Computed values

compound & symmetry & case & functional & result \\
\hline
CoAg2Cu & R3m & -2% uniaxial strain along [0001] & DFT (PBE) & density of states within about 0.2 eV of the Fermi level 0.723 states/eV per atom; mean Fermi velocity 4.074 10⁵ m/s; spin polarisation near the Fermi level -58.89 %; largest spin moment on one atom 1.742 μB; energy relative to the unstrained cell 2.931 meV/atom; uniaxial stress, positive in tension -3.112 GPa \\
Ba$_{2}$EuCd$_{3}$O$_{6}$ & P6$_{3}$22 & - & PBE+U & energy of formation -2.07 eV/atom \\